{"compound": "Fe₃Co", "space_group": "Cmcm", "method": "DFT-r2SCAN", "magnetisation [T]": 2.48, "spin polarisation at Fermi level [%]": -16, "measured": "Fe3Co (phase not stated): saturation magnetisation = 2.504 T (298 K)"}
{"compound": "Na₂Cr₂SiSe₆", "space_group": "C2/m", "method": "r2SCAN shifted to the HSE06 gap", "computed onset above band gap [eV]": 0.29, "onset of direct absorption at 10 per μm [eV]": 2.32, "direct absorption at 589 nm [per μm]": 0.00, "efficiency of an ideal solar cell 0.5 μm thick by direct absorption [%]": 15.9}
{"compound": "Eu₃As₂S₈", "space_group": "R3̄c", "method": "r2SCAN+rVV10", "gap slope with pressure [meV/GPa]": -17.6, "computed gap slope with log volume [eV]": 0.58, "computed least direct gap slope with log volume [eV]": 0.55, "log moment slope with log volume": 0.04, "hydrostatic bulk modulus [GPa]": 32.7}
{"compound": "Cs2PuB2O7", "space_group": "C2/c", "method": "r2SCAN shifted to the HSE06 gap", "refractive index at 589 nm (at 17° from a)": 1.78, "refractive index at 589 nm (at 11° from c)": 1.82, "refractive index at 589 nm (along b)": 1.86}